compound  case  method  remark  Arrhenius activation energy of the surface reaction starting from the adsorbed state at 250 °C [eV]  log10 of the pre-exponential factor for the reaction from the adsorbed state in s⁻¹ at 250 °C  log10(k/s⁻¹) from the adsorbed state at 250 °C  log10(k_−1/s⁻¹) for the reverse step at 250 °C  log10 of the reaction probability at 250 °C
non-crystalline HfO2 with 6.7 surface OH groups per square nanometer  reaction [C8H17S]* + HfCp(NMe2)3 → NMe2* + [C8H17S]Hf(C5H5)(NMe2)2 (HfCp(NMe2)3 = (cyclopentadienyl)tris(dimethylamido)hafnium) at a full inhibitor layer of 1-octanethiol (bound by OctSH + OH* → C8H17S* + H2O; 4.2 per nm²), less one molecule per cell,, 1.19 nm² supercell, gas pressure 10 Pa  transition-state theory on r²SCAN+rVV10  not checked against measurements; from a constrained structure, not a true saddle; one patch of a glass that a learned potential made; with estimated vibrations  1.26  8.1  -4.0  4.7  -15.5